Computed values

With HSE06, we obtain for FeIrRhGe (space group F$\bar{4}$3m, #216) (remark: doubtful: the cells may be in different spin or electronic states, so their differences needn't come from the stated change; without LO-TO splitting) a maximum zone-center phonon frequency (no LO-TO splitting) of 242 cm^-1.

With r2SCAN, we obtain for ZrPt$_2$S$_2$Te$_4$ (space group P3m1, #156) (under 1.5 GPa) a theoretical band gap E$_g$ of 0.00 eV.

With r2SCAN+D3(BJ), we obtain for BaSr$_4$N$_2$O$_2$ (space group C2/m, #12) a softest optical mode frequency at q = 0 (negative if unstable) of 45.25 cm^-1.

Calculations on Rb$_2$KTeH (space group P4/mmm, #123) ([100] axis strained uniaxially by +3%) with SevenNet-l3i5 (machine-learned potential) yield an atomic volume of 36.5 Å³/atom.

With HSE06+D3, we obtain for Hg3As2BrCl (space group P1) an atomic volume of 30.4 Å³/atom.

With PET-OMat-S+D3(BJ) (machine-learned potential), we obtain for Ga3In2As4Sb (space group R3m) an elastic stiffness constant C$_{44}$ of 25.36 GPa, a Poisson's ratio from the Hill-averaged bulk and shear moduli of 0.287, an empirical Vickers hardness estimate of 4.068 GPa, a polycrystalline longitudinal sound velocity of 4.080 km/s, a transverse sound velocity v$_t$ of the polycrystalline aggregate of 2.229 km/s and a Debye temperature Θ$_D$ from the average sound velocity of 248.7 K.

With PBEsol, we obtain for RbSnH (space group Ama2, #40) an E$_f$ of -0.20 eV/atom.

With r2SCAN+SOC, we obtain for Mo3HfCN3 (space group P4mm) an atomic volume of 10.6 Å³/atom.

With r2SCAN, we obtain for In$_3$GaAlP$_5$ (space group R3m, #160) (constrained to the In$_3$GaAlAs$_5$ lattice) a softest optical mode frequency at q = 0 (negative if unstable) of 45.39 cm^-1.

With rVV10, we obtain for PSCl (space group P3m1) an atomic volume of 21.0 Å³/atom.

Calculations on PdIn$_2$ (space group P4/mmm, #123) with AM05 yield a bulk elastic modulus of 79 GPa.

With PBEsol, we obtain for AlRhF$_6$ (space group R$\bar{3}$, #148) (remark: without LO-TO splitting) a maximum zone-center phonon frequency (no LO-TO splitting) of 645 cm^-1.